- monoclinic P21/c phase of HfO2 with 12.5% of its cations replaced by silicon atoms grouped on neighbouring sites, Hf28Si4O64 cell at its equilibrium lattice parameters: r²SCAN (remark: the monoclinic phase is strongly distorted) one third of the trace of the static dielectric tensor at fixed strain 23.7, minimum principal static dielectric constant (clamped, constant strain) 16.4, intermediate principal clamped static permittivity ε^S 19.2, ε_max^S (static, largest principal value) 35.6
- polar orthorhombic (Pca21) ZrO2 with Tm on 12.5% of the cation sites and compensating vacancies on 3.12% of the O sites, stress-free, one quasi-random Zr28Tm4O62 cell: PBEsol one third of the trace of the static dielectric tensor at fixed strain 30.8, long-axis (a) static dielectric constant, strain-clamped 23.7, ε22(0), electronic plus ionic, at fixed strain 28.8, clamped static relative permittivity along the polar axis c 40.0
- layer-doped t-ZrO2 (P42/nmc, La cation fraction 12.5%, adjacent cation planes parallel to the polar phase's ac plane filled in succession, charge compensated by vacancies on 3.12% of the O sublattice), Zr28La4O62 cell at its equilibrium lattice parameters: PBEsol (remark: the same calculation in r2SCAN+rVV10 missed its lab check; the tetragonal cell is distorted, and is tetragonal only on average) one third of the trace of the static dielectric tensor at fixed strain 29.8, minimum principal static dielectric constant (clamped, constant strain) 25.4, intermediate principal clamped static permittivity ε^S 30.3, ε_max^S (static, largest principal value) 33.6
- P42/nmc-phase Hf0.5Zr0.5O2 whose cation sites are 12.5% Sc and whose O sites are 3.12% vacant, the vacancies compensating the dopant, film constrained in plane to the (001) net of the polar phase, biaxially strained by -2%, own lowest-energy orientation, alloy modeled by one Hf14Zr14Sc4O62 SQS: LDA (remark: the same calculation in r2SCAN+rVV10 missed its lab check) one third of the trace of the static dielectric tensor at fixed strain 33.2, static relative permittivity perpendicular to the film (constant strain, fourfold axis normal to the film) 21.4, minimum principal static dielectric constant (clamped, constant strain) 21.4, intermediate principal clamped static permittivity ε^S 35.2, ε_max^S (static, largest principal value) 43.1
- polar orthorhombic (Pca21) ZrO2 with Zn on 3.12% of the cation sites and Mo on 3.12% of the cation sites, stress-free, one quasi-random Zr30ZnMoO64 cell: LDA one third of the trace of the static dielectric tensor at fixed strain 26.1, long-axis (a) static dielectric constant, strain-clamped 22.4, ε22(0), electronic plus ionic, at fixed strain 28.3, clamped static relative permittivity along the polar axis c 27.6
- P21/c monoclinic phase of HfO2 with Ti dopants occupying 6.25% of cation sites, film constrained in plane to the (001) net of the polar phase, biaxially strained by -2%, own lowest-energy orientation, alloy modeled by one Hf30Ti2O64 SQS: r2SCAN+rVV10 (remark: not checked against measurements) one third of the trace of the static dielectric tensor at fixed strain 17.6, zero-frequency out-of-plane permittivity, strain-clamped, with the long axis along the film normal and an in-plane twofold axis 15.0, ε∞ (mean) 4.75, minimum principal static dielectric constant (clamped, constant strain) 14.4, intermediate principal clamped static permittivity ε^S 18.7, ε_max^S (static, largest principal value) 19.7
- monoclinic (P21/c) HfO2 with Zr on 75% of the cation sites, with the dopants filling adjacent cation planes in turn, normal to the polar phase's b axis, stress-free, Zr24Hf8O64 cell: HSE06 one third of the trace of the static dielectric tensor at fixed strain 18.6, minimum principal static dielectric constant (clamped, constant strain) 15.7, intermediate principal clamped static permittivity ε^S 19.2, ε_max^S (static, largest principal value) 21.0
- tetragonal (P42/nmc) ZrO2 with Ga on 12.5% of the cation sites and compensating vacancies on 3.12% of the O sites, clamped to the polar phase's (111) plane at +2% biaxial strain, in its own lowest orientation, one quasi-random Zr28Ga4O62 cell: PBEsol (remark: the same calculation in r2SCAN+rVV10 missed its lab check; the tetragonal cell is distorted, and is tetragonal only on average) one third of the trace of the static dielectric tensor at fixed strain 33.3, strain-clamped static relative permittivity normal to the film, c axis at about 55° to the normal 37.6, minimum principal static dielectric constant (clamped, constant strain) 23.1, intermediate principal clamped static permittivity ε^S 34.1, ε_max^S (static, largest principal value) 42.6